First-principles data

MeNH2 adsorbed on α-quartz SiO2(0001) with 9.7 geminal silanols per nm² (molecular adsorption, coverage 0.70 nm⁻²) was studied in r²SCAN+rVV10 (remark: this method missed its lab check), where its adsorbate binding energy Eb (more negative = stronger binding) equals -0.74 eV.

Within r²SCAN+rVV10, atomic O adsorbed on InP(100)-(2×2), ending in P dimers with one H each (coverage 0.72 per nm²) (remark: not checked against measurements; a bond of the surface opens) is found to have an adsorbate binding energy Eb (more negative = stronger binding) of -5.42 eV and an E(adsorbate/surface) − E(surface) − ½E(O2) of -2.59 eV.

HNMe2 adsorbed on Ge(100)-(2×1), with one OH and one H on each dimer, and every OH on the same side of the row (molecular adsorption, coverage 0.78 nm⁻²) was studied in HSE06-D3//r²SCAN+rVV10 (remark: not checked against measurements), where its adsorbate binding energy Eb (more negative = stronger binding) equals -0.81 eV.

Within rev-vdW-DF2//r²SCAN+rVV10, CF2 on amorphous Al2O3 with 7.2 OH/nm² (molecular adsorption, coverage 0.90 nm⁻²) (remark: not checked against measurements; one small patch, and a learned potential made the glass; the surface is metastable, as it has a lower form; at best metastable, as a reacted form is lower in r2SCAN+rVV10; a bond of the surface opens) is found to have an adsorbate binding energy Eb (more negative = stronger binding) of -1.16 eV.

Within rev-vdW-DF2, CH3F adsorbed on bare Ir(111) (coverage 0.98 per nm², intact) (remark: the same calculation in r2SCAN+rVV10 missed its lab check) is found to have an adsorbate binding energy Eb (more negative = stronger binding) of -0.23 eV.

Within rev-vdW-DF2//r²SCAN+rVV10, N/m-HfO2(001), hydroxylated, 7.6 bridging OH nm⁻² (areal density of adsorbates: 0.95 nm⁻²) (remark: not checked against measurements; a bond of the surface opens) is found to have an adsorbate binding energy Eb (more negative = stronger binding) of -1.94 eV and an E(adsorbate/surface) − E(surface) − ½E(N2) of 3.22 eV.

Within rev-vdW-DF2//r²SCAN+rVV10, adsorbed B2H6 on 4H-SiC(0001):H with every surface Si site bearing one H (molecular adsorption, coverage 1.02 nm⁻²) (remark: not checked against measurements) is found to have an adsorbate binding energy Eb (more negative = stronger binding) of -0.17 eV.

Within vdW-DF2, H2Se on an initially clean (111) surface of CoSi2, topmost layers Si-Co-Si (molecular adsorption, coverage 0.91 nm⁻²) (remark: not checked against measurements; at best metastable, as a reacted form is lower in r2SCAN+rVV10) is found to have an adsorbate binding energy Eb (more negative = stronger binding) of -0.20 eV.

Within RPBE//rev-vdW-DF2, SiBr3I* on Si-terminated TiSi2(021) (C49 phase, cell with a < c < b) (remark: the same calculation in rev-vdW-DF2 missed its lab check) is found to have an adsorption energy ΔE_ads (exothermic negative) of 0.36 eV and a formation energy referenced to gas-phase HBr, SiH4, HI and H2 of -2.19 eV.

CH2 adsorbed on the Ru(0001)(2×2)-O surface with O in hcp hollows at 1/4 ML (molecular adsorption, coverage 0.99 nm⁻²) was studied in rev-vdW-DF2 (remark: not checked against measurements), where its adsorbate binding energy Eb (more negative = stronger binding) equals -4.44 eV.

Within r²SCAN+rVV10, HCl adsorbed on the bare (100) facet of Cu (molecular adsorption, coverage 0.99 nm⁻²) (remark: this method missed its lab check; at best metastable, as a reacted form is lower in r2SCAN+rVV10) is found to have an adsorbate binding energy Eb (more negative = stronger binding) of -0.30 eV.

Within rev-vdW-DF2, HNMe2 adsorbed on bare TiN(111), ending in Ti (molecular adsorption, coverage 1.08 nm⁻²) (remark: the same calculation in r2SCAN+rVV10 missed its lab check; at best metastable, as a reacted form is lower in r2SCAN+rVV10) is found to have an adsorbate binding energy Eb (more negative = stronger binding) of -1.20 eV.

Within rev-vdW-DF2, AlCpI2 adsorbed on Al-terminated γ-TiAl(110) (remark: this method missed its lab check; some starts fell apart, so it may be short-lived) is found to have an adsorption energy ΔE_ads (exothermic negative) of -1.92 eV and a formation energy w.r.t. Al(s) + CH4(g) + HI(g) + H2(g) of 1.96 eV.

CH2CHCHCCH2 adsorbed at the (011) face of PtSi with Si termination (axis convention b < a < c) was studied in RPBE//rev-vdW-DF2 (remark: the same calculation in rev-vdW-DF2 missed its lab check), where its adsorption energy ΔE_ads (exothermic negative) equals -2.00 eV and its ΔE_form (ref. CH4(g) and H2(g)) equals 5.55 eV.

SiI3N(CH3)2* on Si-terminated NbSi2(10-12) was studied in optB88-vdW//rev-vdW-DF2 (remark: the same calculation in rev-vdW-DF2 missed its lab check), where its adsorption energy ΔE_ads (exothermic negative) equals -1.10 eV and its formation energy with respect to gaseous CH4, NH3, SiH4, HI and H2 equals -1.87 eV.

N2 on clean AlN(10-10) (molecular adsorption, coverage 1.08 nm⁻²) was studied in rev-vdW-DF2//r²SCAN+rVV10 (remark: not checked against measurements), where its adsorbate binding energy Eb (more negative = stronger binding) equals -0.41 eV.

CH2 on clean NiAl(110) (molecular adsorption, coverage 1.08 nm⁻²) was studied in r²SCAN+rVV10 (remark: this method missed its lab check), where its adsorbate binding energy Eb (more negative = stronger binding) equals -3.50 eV.

Within rev-vdW-DF2, WF3 adsorbed on Si-terminated tetragonal WSi2(112) (remark: this method missed its lab check; some starts fell apart, so it may be short-lived) is found to have an adsorption energy ΔE_ads (exothermic negative) of -4.04 eV and a formation energy referenced to solid W and gas-phase HF and H2 of -1.69 eV.

atomic nitrogen on fluorine-terminated silicon (100) (2×1) with one fluorine per dimer atom (areal density of adsorbates: 0.85 nm⁻²) was studied in RPBE-D3//r²SCAN+rVV10 (remark: not checked against measurements; the gap nearly closes, so it's sensitive to the cell and method; a bond of the surface opens), where its adsorbate binding energy Eb (more negative = stronger binding) equals -5.26 eV and its E(adsorbate/surface) − E(surface) − ½E(N2) equals -0.21 eV.

Within r²SCAN+rVV10//rev-vdW-DF2, HCl(ads) on the mixed Mo–Si termination of tetragonal MoSi2(110) (remark: the same calculation in rev-vdW-DF2 missed its lab check; some starts fell apart, so it may be short-lived) is found to have an adsorption energy ΔE_ads (exothermic negative) of -0.55 eV.

Sc(Me-amd)3 adsorbed on Al/Sc-terminated Al3Sc(111) (Me-amd: N,N'-dimethylacetamidinate) was studied in rev-vdW-DF2 (remark: this method missed its lab check), where its adsorption energy ΔE_ads (exothermic negative) equals -2.63 eV and its formation energy w.r.t. Sc(s) + CH4(g) + NH3(g) + H2(g) equals 7.33 eV.

Within ωB97M-V//r²SCAN+rVV10, AlCl3 adsorbed on hydroxylated monoclinic ZrO2(-111), with 2.3 terminal OH, 2.3 bridging OH and 2.3 H2O per nm² (coverage 0.75 per nm², intact) (remark: not checked against measurements; distant slab atoms move, so it may depend on the cell's size; counts from the monomer, though the vapour can be largely dimers; a bond of the surface opens) is found to have an adsorbate binding energy Eb (more negative = stronger binding) of -3.52 eV.

octafluorocyclobutane adsorbed on a free monolayer of h-BN (molecular adsorption, coverage 0.74 nm⁻²) was studied in ωB97M-V//r²SCAN+rVV10 (remark: not checked against measurements), where its adsorbate binding energy Eb (more negative = stronger binding) equals -0.35 eV.

Ni(iPr-dad)2 adsorbed on Ni/Si-terminated NiSi(111) (iPr-dad: 1,4-diisopropyl-1,4-diazabutadiene) was studied in RPBE//rev-vdW-DF2 (remark: the same calculation in rev-vdW-DF2 missed its lab check), where its adsorption energy ΔE_ads (exothermic negative) equals 0.89 eV and its formation energy w.r.t. Ni(s) + CH4(g) + NH3(g) + H2(g) equals 20.39 eV.

cyclo-CH2CH2CH2CH2CH2CH2 adsorbed on W(110) was studied in r²SCAN+rVV10//rev-vdW-DF2 (remark: the same calculation in rev-vdW-DF2 missed its lab check), where its adsorption energy ΔE_ads (exothermic negative) equals -0.77 eV and its ΔE_form (ref. CH4(g) and H2(g)) equals 3.58 eV.

ZnCl2 on hydroxylated wz-ZnO(10-10) (3.0 terminal OH, 3.0 bridging OH, 3.0 H2O per nm²) (molecular adsorption, coverage 0.75 nm⁻²) was studied in rev-vdW-DF2//r²SCAN+rVV10 (remark: not checked against measurements; a bond of the surface opens), where its adsorbate binding energy Eb (more negative = stronger binding) equals -1.70 eV.

SiHBr3(ads) on Mo(110) was studied in rev-vdW-DF2 (remark: this method missed its lab check; some starts fell apart, so it may be short-lived), where its adsorption energy ΔE_ads (exothermic negative) equals -1.02 eV and its formation energy relative to HBr(g), SiH4(g) and H2(g) equals -3.31 eV.

BF3(ads) on Rh(211) was studied in rev-vdW-DF2 (remark: this method missed its lab check), where its adsorption energy ΔE_ads (exothermic negative) equals -0.25 eV and its formation energy relative to HF(g), BH3(g) and H2(g) equals -4.40 eV.

Within RPBE//rev-vdW-DF2, CH3C(O)NCH2(ads) on Ni(111) (remark: the same calculation in rev-vdW-DF2 missed its lab check) is found to have an adsorption energy ΔE_ads (exothermic negative) of -0.87 eV and a formation energy referenced to gas-phase CH4, NH3, H2O and H2 of 4.48 eV.

H2S on fluorinated rutile TiO2(110) (5.2 terminal F and 5.2 bridging F per nm²) (molecular adsorption, coverage 0.87 nm⁻²) was studied in rev-vdW-DF2//r²SCAN+rVV10 (remark: not checked against measurements; the gap nearly closes, so it's sensitive to the cell and method; depends on the slab's thickness; the surface is metastable, as it has a lower form), where its adsorbate binding energy Eb (more negative = stronger binding) equals -0.21 eV.

Within rev-vdW-DF2//r²SCAN+rVV10, TiI4 on Si0.5Ge0.5(100)-(2×1):H, one H on every dimer atom (molecular adsorption, coverage 0.82 nm⁻²) (remark: not checked against measurements; one random arrangement of the alloy) is found to have an adsorbate binding energy Eb (more negative = stronger binding) of -0.46 eV.

Mo(CO)6 adsorbed on bare monoclinic WO3(001) (coverage 0.92 per nm², intact) was studied in RPBE-D3//r²SCAN+rVV10 (remark: not checked against measurements), where its adsorbate binding energy Eb (more negative = stronger binding) equals -0.63 eV.